Calculated properties

Crystal  Space group  Method  Result
SrLaCrO4  No. 19  PBE+U  calculated gap between filled and empty bands at the mesh's k-points, which can be wider than the band gap (0 if under 0.1 eV) 2.21 eV
CaMg2Bi2  No. 164  HSE06@PBE  calculated smallest direct gap 1.174 eV